Simulation summary

DFT (r2SCAN) gives ScTiIr (P31m) a density of states within about 0.4 eV of the Fermi level of 0.990 states/eV per atom.

hybrid DFT (HSE06) predicts that substitutional Mn on the Ru site (site 2 of 2) in Ru2Si (Pnma, #62) (1 in 16) has a density of states within about 0.4 eV of the Fermi level of 0.465 states/eV per atom, a spin polarisation near the Fermi level of 0.72 %, a net spin moment of the cell of 2.641 μB and a largest spin moment on one atom of 3.760 μB.

SG4 gives substitutional Ir on the Mo site (site 1 of 2) in delta-molybdenum mononitride (P63mc, #186) (4.17% Ir) a density of states within about 0.4 eV of the Fermi level of 0.404 states/eV per atom.

r²SCAN+D3(BJ) predicts that substitutional Mo on the Pt site in Ag3Pt (Pm-3m, #221) (25% Mo) has a density of states within about 0.4 eV of the Fermi level of 0.353 states/eV per atom, a spin polarisation near the Fermi level of -3.14 %, a net spin moment of the cell of 4.222 μB and a largest spin moment on one atom of 3.245 μB.

r²SCAN+rVV10+SOC gives a neutral W vacancy (site 2 of 2) in W4VSi10 (Fmmm, #69) (45-atom cell) a density of states within about 0.4 eV of the Fermi level of 0.240 states/eV per atom.

r²SCAN+SOC predicts that LuY15As2P6Te8 (Cm, #8) has a density of states within about 0.4 eV of the Fermi level of 0.346 states/eV per atom.

HSE03 predicts that PtScGe (Pnma, #62) has a density of states within about 0.4 eV of the Fermi level of 0.314 states/eV per atom.

DFT (r2SCAN) predicts that a neutral Cu vacancy in Cu3Ca2Ge (P63/mmc, #194) (36-atom cell) has a density of states within about 0.4 eV of the Fermi level of 0.380 states/eV per atom.

DFT-PBEsol predicts that Ir9Hf2Sc (P4/mmm, #123) has a density of states within about 0.4 eV of the Fermi level of 0.841 states/eV per atom.

SG4 predicts that substitutional Lu on the Y site in YLaGe3 (C2/c, #15) (1 in 6) has a density of states within about 0.4 eV of the Fermi level of 0.522 states/eV per atom.

hybrid DFT (HSE06) predicts that Te substituting for Ni (site 1 of 2) in CaNi4O8 (R-3m) (1 in 8) (remark: doubtful: the run may have ended in a false, metastable or unconverged electronic or spin state) has a density of states within about 0.4 eV of the Fermi level of 0.078 states/eV per atom and a spin polarisation near the Fermi level of 65.83 %.

MS1 predicts that Ag substituting for Pb in SrYPb6 (Fm-3m) (1 in 24) has a density of states within about 0.4 eV of the Fermi level of 0.427 states/eV per atom.

optB88-vdW gives LuB2C (Pbam) a density of states within about 0.4 eV of the Fermi level of 0.185 states/eV per atom.

HSE03 predicts that a neutral Al vacancy (site 5 of 6) in Al6Cu2AgNi (Cm, #8) (30-atom cell) has a density of states within about 0.4 eV of the Fermi level of 0.194 states/eV per atom.

DFT-PBEsol gives Ga6Ca2SiGe (Amm2, #38) a density of states within about 0.4 eV of the Fermi level of 0.293 states/eV per atom.

DFT (LDA) gives K2InTiCl6 (R-3) a density of states within about 0.4 eV of the Fermi level of 0.429 states/eV per atom, a spin polarisation near the Fermi level of 89.31 % and a largest spin moment on one atom of 0.835 μB.